Q: What does optB88-vdW//rev-vdW-DF2 give for CH$_3$CH(CH$_3$)OH* dissociation to CH$_3$CH(CH$_2$)OH* and H* on the PhEt-covered Ru(0001) surface (1.3 PhEt/nm²) (1.59 nm² cell, PhEt: ethylbenzene) (remark: the same calculation in rev-vdW-DF2 missed its lab check on clean surfaces' barriers; the clean surface's cell may differ in width)?
A: The energy of the transition state less that on the clean surface, both relative to the gas is 0.22 eV.

Q: What does rev-vdW-DF2 give for the reaction H2O* → OH* + H* on Mo(321) precovered with 1.2 PhEt per nm² (1.67 nm² cell, PhEt: ethylbenzene) (remark: this method missed its lab check on clean surfaces' barriers)?
A: The activation barrier from the adsorbed reactant is 0.43 eV and the reverse activation barrier from the separately adsorbed products is 2.17 eV.

Task: estimate the HSE06 result for a complex of gallium at the germanium position and interstitial hydrogen in tetragonal GeO$_2$ (in its lowest form at each charge) (remark: not checked against measurements).
Answer: change in formation energy at a hydrostatic volume change of -1.5% (charge 0) 121 meV, change in formation energy at a hydrostatic volume change of +1.5% (charge 0) -119 meV, change in formation energy at -2% biaxial strain in the (001) plane (charge 0) 226 meV, change in formation energy at +2% biaxial strain in the (001) plane (charge 0) -212 meV, change in formation energy at -1% strain under uniaxial stress along [100] in the most favourable orientation (charge 0) -7 meV and change in formation energy at +1% strain under uniaxial stress along [100] in the most favourable orientation (charge 0) -65 meV

Task: estimate the r²SCAN+rVV10//rev-vdW-DF2 result for the reaction Si3H8* → SiH3SiH2SiH2* + H* on Si-terminated IrSi(011) (axes b < a < c) precovered with 4.4 PF3 per nm² (1.57 nm² cell) (remark: the same calculation in rev-vdW-DF2 missed its lab check on clean surfaces' barriers; it binds differently on the clean surface; the clean surface's value is doubtful).
Answer: energy of the transition state less that on the clean surface, both relative to the gas 1.07 eV

Q: What does ωB97X-D3(BJ) give for an intermediate of the gas-phase oxidative addition MoI4 + N2H4 → Mo(NH2)2I4 (triplet, with both the old and the new bonds)?
A: The N-N distance (bond that the reaction breaks) is 1.43 Å, the N-N Mayer bond order (bond that the reaction breaks) is 1.01, the Mo-N distance (bond that the reaction forms) is 2.15 Å and the Mo-N Mayer bond order (bond that the reaction forms) is 0.49.

Task: estimate the PBEsol ΔSCF on r²SCAN+rVV10 geometries result for a surface O atom (bonded to 3 Hf, and to Zr of the adsorbate; 0.9 Å below the adsorbate-free surface's top heavy atom) beside the adsorbed product of the step ZrCl4 → ZrCl3* + Cl* on bare monoclinic HfO2(-111) (coverage 0.76 per nm²) (remark: its lab check passed, but had no case like this; the product may have lower forms).
Answer: core-level O 1s binding energy (from the vacuum level of the adsorbate-free surface, calibrated to one measured line) 535.90 eV and core-level O 1s binding-energy shift (relative to the substrate's own line) 0.25 eV

Task: estimate the LAK on r²SCAN geometries result for an O atom (bonded to 3 Zn at 1.92 to 1.98 Å) in a-GaZnO (Ga:Zn = 1:5) (defect-free, quenched sample 7) (remark: such values missed their lab check; a learned potential made the glass).
Answer: quadrupole coupling C_Q of ¹⁷O 3.51 MHz

Task: estimate the HSE06 on r²SCAN geometries result for an O atom (neighbours Zn at 2.06 Å (which has 4 O), In at 2.16 Å (5 O), In at 2.21 Å (3 O), In at 2.22 Å (5 O); 3.08 Å from the defect) at an O vacancy holding one H (charge 0; as H on metal; the missing O was bonded to 2 In and 1 Ga; nearest metals Ga at 1.9 Å, In at 2.3 Å, In at 2.4 Å, In at 2.9 Å and Ga at 3.2 Å) in amorphous InGaZnO$_4$ with a low mass density of 5.24 g cm⁻³ (remark: a learned potential made the glass; this form is never the stable one in HSE06).
Answer: net s spin on the atom (in its PAW sphere) 0.015 electrons and net p spin on the atom (in its PAW sphere) 0.075 electrons

Q: What does rev-vdW-DF2 give for atomic C on Al–Co-terminated CoAl(110) in the presence of 6.6 adsorbed AlCl per nm² (0.91 nm² cell) (remark: this method missed its lab check on clean surfaces)?
A: The formation energy (against CH4(g) and H2(g)) is 1.76 eV and the change in adsorption energy from the clean surface (positive if weaker) is 0.28 eV.

Task: estimate the HSE06 result for O_i near the a-HfO$_2$/a-InGa$_3$Zn$_2$O$_8$ interface (3.4 Å into the amorphous HfO2 from interface 2, bonded to 2 Hf + 1 O at charge +2, bonded to 3 Hf at charge -2) (remark: one site in one model; this method missed its lab check).
Answer: isotropic O-17 hyperfine coupling of the atom with the most spin (charge state +1) -42.8 MHz

Q: What does r²SCAN+rVV10 give for the band of the bend of OH bonded to Hf and Si (one mode per cell) at the reacting site after the step O-HfCl3* + tBuOH → O-HfCl2(OtBu)* + HCl (earlier: HfCl4 binds at O-H and loses Cl as HCl) on α-cristobalite SiO2(101) with 4.9 single silanols per nm² (1.6 nm² cell) (remark: the product may have lower forms)?
A: The share of the named motion in the band is 73 %.

Q: What does r2SCAN give for an O atom (bonded to 2 Ga and 2 Zn; 3.53 Å from the defect) at an O vacancy with one H 4.8 Å away (charge -1; as H on metal; the missing O was bonded to 1 In and 2 Zn; the metals nearest to the vacant site are In at 1.4 Å, Zn at 2.0 Å, Zn at 2.5 Å, Zn at 3.1 Å and Zn at 3.3 Å) in a-InGaZnO (In:Ga:Zn = 1:1:2) (remark: such values missed their lab check; a learned potential made the glass; metals trap two of the electrons, and in HSE06 such forms are almost never as stable as charge +1)?
A: The quadrupole coupling C_Q of ¹⁷O is -1.39 MHz and the field-gradient asymmetry η is 0.41.